Computed values

When Na<sub>2</sub>Pb<sub>3</sub>Cl<sub>8</sub> (No. 12) is calculated with r²SCAN+SOC, the magnitude of the valence-band spin splitting is 0.00 meV, the k-linear spin-splitting coefficient of the valence band is 0.00 eV Å, the energy separation of the spin-split conduction bands is 0.00 meV and the k-linear conduction-band spin-splitting coefficient is 0.00 eV Å. When CsLi2TlCl6 (Cm) is calculated with r²SCAN+SOC, the magnitude of the valence-band spin splitting is 0.00 meV and the energy separation of the spin-split conduction bands is 0.00 meV. When NaInPo<sub>2</sub> (No. 140) is calculated with r²SCAN+SOC, the magnitude of the valence-band spin splitting is 0.00 meV, the k-linear spin-splitting coefficient of the valence band is 0.00 eV Å, the energy separation of the spin-split conduction bands is 0.00 meV and the k-linear conduction-band spin-splitting coefficient is 0.00 eV Å. When Ni2In-type SrF2 (P63/mmc) is calculated with r²SCAN+SOC, the magnitude of the valence-band spin splitting is 0.00 meV, the k-linear spin-splitting coefficient of the valence band is 0.00 eV Å, the energy separation of the spin-split conduction bands is 0.00 meV and the k-linear conduction-band spin-splitting coefficient is 0.00 eV Å. We ran r²SCAN+SOC on C11H18Cl2N4OZn (P-1) and found that its magnitude of the valence-band spin splitting is 0.00 meV, its k-linear spin-splitting coefficient of the valence band is 0.00 eV Å, its energy separation of the spin-split conduction bands is 0.00 meV and its k-linear conduction-band spin-splitting coefficient is 0.00 eV Å. When scandium hydroxide (Sc(OH)<sub>3</sub>) (No. 148) is calculated with r²SCAN+SOC, the magnitude of the valence-band spin splitting is 0.00 meV, the k-linear spin-splitting coefficient of the valence band is 0.00 eV Å, the energy separation of the spin-split conduction bands is 0.00 meV and the k-linear conduction-band spin-splitting coefficient is 0.00 eV Å. We ran r²SCAN+SOC on Ba<sub>2</sub>Ti<sub>3</sub>O<sub>8</sub> (No. 12) and found that its magnitude of the valence-band spin splitting is 0.00 meV, its k-linear spin-splitting coefficient of the valence band is 0.00 eV Å, its energy separation of the spin-split conduction bands is 0.00 meV and its k-linear conduction-band spin-splitting coefficient is 0.00 eV Å. We ran r²SCAN+SOC on NaLi<sub>2</sub>Sb<sub>3</sub>S<sub>6</sub> (No. 12) and found that its magnitude of the valence-band spin splitting is 0.00 meV, its k-linear spin-splitting coefficient of the valence band is 0.00 eV Å, its energy separation of the spin-split conduction bands is 0.00 meV and its k-linear conduction-band spin-splitting coefficient is 0.00 eV Å.